Computed values

| Compound | Symmetry | System | Method | Remark | Result |
|---|---|---|---|---|---|
| wurtzite-structure ZnO with 8.33% of its cation sites occupied by Be | - | (0001) growth plane, -2% biaxial strain, one quasi-random Zn44Be4O48 simulation cell, free of domain walls | r2SCAN+rVV10 | - | clamped-ion term e33^(0) -0.72 C m⁻²; internal-relaxation part of the piezoelectric stress coefficient e33 1.76 C m⁻²; clamped-ion elastic modulus C33 361 GPa |
| amorphous InGaZnO4 | - | Ga atom (with a share of the trapped electrons; neighbours O at 1.94, 1.94, 1.96 and 2.03 Å; nearest metal Ga at 2.49 Å; 2.66 Å from the defect) at an O vacancy holding one H (charge -1; as H on metal; the missing O was bonded to 2 Ga and 1 Zn; nearest metals Ga at 1.9 Å, Zn at 2.1 Å, Ga at 2.7 Å, Ga at 3.1 Å and Zn at 3.4 Å) | DFT (r2SCAN) | a learned potential made the glass; it may ionize in a larger cell; metals trap two of the electrons, and in HSE06 such forms are almost never as stable as charge +1 | increase in s-electron count within the atomic sphere relative to the same atom without the defect 0.08 |
| 4H-SiC (P63mc) doped with boron to 1.0×10²¹ cm⁻³ (2.08% of the silicon sites) | - | neutral dopants periodically arranged on hexagonal sites (4 C neighbors, symmetry 3m), undoped lattice constants from r2SCAN, SOC omitted | TASK on r2SCAN geometries | the same calculation in HSE06 missed its lab check; another form is close in energy, and other methods may prefer it | optical effective mass m*_opt (undoped host, rigid bands, same hole concentration) 1.02 m_e; ħω_p (unscreened, undoped host in the RBA, equal hole density) 1.17 eV |
| cassiterite (stannic oxide) | - | Mn substitutional on Sn (Mn_Sn) | hybrid DFT (HSE06) | the carriers may be the host's own; a charge may not be stable; this method missed its lab check | highest stable defect charge state 1 e |
| c-silicon | - | complex of a Fe interstitial and a Zn substitutional (Fe_i–Zn_Si), charge -1, spin 3/2, about C3v symmetry, nucleus: Si with 3 Si at 2.34 to 2.37 Å, 1 Zn at 2.42 Å and 1 Fe at 2.65 Å, 2.65 Å from the atom with the most spin, mean of 3 alike | DD-PBE0 on HSE06 geometries | - | Voronoi spin population of the atom 0.042 electrons |
| second transition state in the aqueous cleavage of the Si-H bond of Si(SiH3)2(OH)-H (a cluster model of silicon) by F⁻ | - | 3 further explicit waters, etchant at 1 mol/L, associative path; at this point: Si-H breaks and 2 H transfers | B3LYP-D4/C-PCM | - | interatomic distance r(Si-H) for the bond to the departing group 2.108 Å; magnitude of the imaginary vibrational frequency 887 cm^-1 |
| the reaction CH3O* → HCHO* + H* on Si-terminated ZrSi2(021) (axes c < a < b) | - | - | rev-vdW-DF2 | not checked against measurements | reaction energy E_rxn, non-interacting separate adsorbates 0.39 eV |
| zinc-blende InAs | F-43m | N on As's site, neutral, 1e20 defects/cm³ | PBEsol (partly with r2SCAN force constants) + T-matrix and Boltzmann transport | the same calculation in r2SCAN missed its lab check; the host's gap nearly or wholly closes in this functional | average phonon-defect relaxation rate 1/τ at 0.5 THz, force-constant change only 0.016 ns⁻¹; average phonon-defect relaxation rate 1/τ at 1 THz, force-constant change only 1.5 ns⁻¹; average phonon-defect relaxation rate 1/τ at 1.5 THz, force-constant change only 43 ns⁻¹; average phonon-defect relaxation rate 1/τ at 2 THz, force-constant change only 64 ns⁻¹ |
| the gas-phase reaction [InCl3]2 → 2 InCl3 | - | - | ωB97M(2)//PBE0-D3(BJ) | - | ΔH_298K of dissociation 127.3 kJ mol⁻¹ |
| pristine rhodium (111) substrate | - | F atom (bonded to C) of intact adsorbed CF, adsorption density 1.01 nm⁻² | PBEsol ΔSCF on r2SCAN+rVV10 geometries | not checked against measurements | ΔBE(F 1s) vs. F bonded to H in HF(g) (adsorbate-free surface work function Φ added) -3.21 eV |
| amorphous HfO2 with 6.7 F per nm² | - | band of the Hf-F stretch of F bonded to Hf (mixed with the antisymmetric Hf-O stretch of O bonded to three Hf; one mode per cell), 1.2 nm² cell | r2SCAN+rVV10 | one small patch, and a learned potential made the glass | average length of the stretching bonds 1.895 Å; longitudinal interatomic force constant (Cartesian IFC) of the bond 26.3 eV/Å²; contrib. of named motion to band 69 % |
| gas-phase dissociative ionization e⁻ + In(MeCp)Me2 → InMe2⁺ + MeCp + 2 e⁻ | - | - | PBE0-D3(BJ)//ωB97X-D3(BJ) | not checked against measurements | thermodynamic energy threshold E_thr at 0 K 8.24 eV |
| 8-formula-unit anatase TiO2 cell containing 2 substitutional Ga_Ti and 2 interstitial H_i | - | lowest in energy of the arrangements tried, cell shape and volume relaxed, space group P21 | DFT (PBEsol) | not checked against measurements | lowest zone-center optical phonon frequency of the 26-atom cell without LO-TO splitting 74 cm^-1; ω_max(Γ) (optical modes, 26-atom cell, no LO-TO splitting) 2704 cm^-1 |
| titanium trialuminide | I4/mmm, no. 139 | Cu substitutional on Al (Cu_Al), Al on 4d in the ideal crystal, tetragonal D0_22 polymorph | PBEsol + defect scattering theory | not checked against measurements | average residual resistivity per at.% over crystal directions, dilute limit 5.80 μΩ cm per at.% |
| 4-formula-unit perovskite SrTiO3 cell containing 2 Y in place of Ti and 1 vacant O site | - | Pm-symmetry configuration, lowest in energy of those found, stress σ = 0 | HSE06 on r2SCAN+rVV10 geometries | not checked against measurements | calculated band-gap energy 4.14 eV |
| the reaction SiH2I2* → SiHI2* + H* on Si-terminated tetragonal MoSi2(112) precovered with 16.9 Si per nm² | - | 1.24 nm² cell | RPBE//rev-vdW-DF2 | the surface itself rearranges; the layer rearranges into a lower form than its reference; the layer has a lower arrangement that the search missed; counts from the reactant's rearranged layer; a lower path, on which other bonds change too, may exist | transition-state energy relative to the separately adsorbed products 1.59 eV |
| bcc Fe | Im-3m | Sn on Fe's site | RPBE | - | local magnetic moment on the solute atom -0.1 μ_B; defect-induced change in total magnetic moment -1.5 μ_B |
| polar orthorhombic ZrO2 (space group 29) with cation-site Sc at 6.25% and compensating O vacancies on 1.56% of the O sublattice | - | Zr30Sc2O63 SQS (one configuration), (111) film strained biaxially by 0%, collective polarization reversal with role reversal of polar and spacer layers | r2SCAN+rVV10 | - | transition-state cell volume normalized per cation site 33.81 Å3; calculated band-gap energy (at the transition state) 4.21 eV |
| gas-phase dissociation GeMe(NH2)⁻ → Ge(NH2) + CH3⁻ | - | - | ωB97M-V//ωB97X-D3(BJ) | not checked against measurements; more diffuse functions might bind the anion more; the ion is at best metastable | reaction energy for dissociation at 0 K 2.60 eV |
| reaction Ru(cymene)(chd)* → Ru(cyclo[C(C(CH3)2)CHCHC(CH3)CHCH])(chd)* + H* on Ru(0001) precovered with 5.7 NH per nm² | - | 1.59 nm² cell, chd: 1,3-cyclohexadiene, cymene: p-cymene | harmonic transition-state theory on rev-vdW-DF2 | this method missed its lab check on clean surfaces' barriers; the barrier may be too high, as the path starts above the reactants' lowest state; may be too fast, as any rise to the separated fragments isn't counted | log10 of the forward rate constant in s⁻¹ at 200 °C 6.6; log10 of the forward rate constant in s⁻¹ at 300 °C 7.6; log10 of the forward rate constant in s⁻¹ at 400 °C 8.4 |
| Ga DB (As_2O back-bonded) near Al2O3/In0.5Ga0.5As(001) with cation termination | - | 0.5 Å into the In0.5Ga0.5As from interface 2, the lower cation-terminated (001) face of In0.5Ga0.5As against Al2O3, total charge 0, reaction: among the atoms of Ga• + HF, a step that breaks In-As, In-F, Al-O and O-H and forms Ga-F, In-H and Al-F | r2SCAN+rVV10 | one path at one site in one model; a more direct path may be much lower; the products have a lower arrangement; not checked against measurements | barrier height for the reverse reaction 0.28 eV |
| Ru2Si | Pnma, no. 62 | off-stoichiometric, +0.2 at.% Si | PBEsol + dilute-defect thermodynamics | the same calculation in r2SCAN missed its lab check on diffusion in compounds; a lower path may exist | E_a = E_f + E_m for diffusion along [001] mediated by Ru antisite-vacancy pairs at 300 °C, effective value 8.90 eV; E_a = E_f + E_m for diffusion along [001] mediated by Si antisite-vacancy pairs at 300 °C, effective value 2.69 eV; effective E_a of diffusion by the divacancy mechanism at 300 °C, c direction, sum of formation and migration energies 6.17 eV; Q_eff (Si interstitial, ∥ c, 300 °C), formation plus migration 3.34 eV |
| H interstitial near the Si(001) interface with Si3N4 | - | 0.2 Å from interface 2 into the Si, q = +1: bonded to 1 N, q = -1: bonded to 1 Si | hybrid DFT (HSE06) | one site in one model; a metastable level; includes a wider rearrangement of the stack; this method missed its lab check | defect level for the vertical transition from charge 0 to -1, measured from the silicon valence band edge 0.32 eV; reorganisation energy released in charge state -1 after vertical charge transition from 0 0.32 eV; total mass-weighted displacement, 0/-1 1.4 amu^½ Å |
| a-Ta2O5 (4.7 OH/nm²) | - | reaction HfCpCl3 → Hf(C5H5)Cl2* + Cl* (HfCpCl3 = trichloro(cyclopentadienyl)hafnium), in-plane cell area 1.27 nm² | rev-vdW-DF2//r2SCAN+rVV10 | not checked against measurements; one patch of a glass that a learned potential made; the slab has a lower form | reaction energy from the separated reactants to the adsorbed products -1.41 eV |